crystal  symmetry  functional  computed difference between the direct and fundamental G0W0 band gaps without excitonic effects [eV]
LaTh$_2$SiN$_5$  I4/mcm, tetragonal  G0W0@r2SCAN  0.07
Li$_2$H$_2$SeS  Pma2, orthorhombic  G0W0@r2SCAN  0.00
CdSnSeCl2  Cmcm  G0W0@r2SCAN  0.03
RbLiBeF4  P63  G0W0@r2SCAN  0.05
BaSrH3Cl  P3m1  G0W0@r2SCAN  0.18
CsCl-type cesium bromide  Pm-3m, cubic  G0W0@r2SCAN  0.00
Cs$_2$S$_2$ (dicesium disulfide)  Immm, orthorhombic  G0W0@r2SCAN  0.20
α-B2O3  P3121  G0W0@r2SCAN  0.26
ordered RbMgAs$_{0.5}$P$_{0.5}$  P4mm, tetragonal  G0W0@r2SCAN  0.07
Sr$_5$As$_3$H  P6$_3$/mcm, hexagonal  G0W0@r2SCAN  0.04
Ca2PN3  Cmce  G0W0@r2SCAN  0.04
K4SBr2  R-3m  G0W0@r2SCAN  0.02